First-principles data

(010) monoclinic SrSnS2 surface in Cm, film thickness 5.9 Å | HSE06 hybrid DFT | computed smallest direct gap 2.378 eV
tetragonal RbK2NbO4 in I-42m | SevenNet-l3i5 (machine-learned potential) (remark: without LO-TO splitting) | ω_max(Γ) 785 cm-1